Q: What does GGA-PBE give for a (010)-oriented surface of MgMnS$_2$ [Cm, monoclinic] (slab thickness = 7.3 Å) (remark: not the ground state)?
A: The largest spin moment on one atom is 4.185 μB.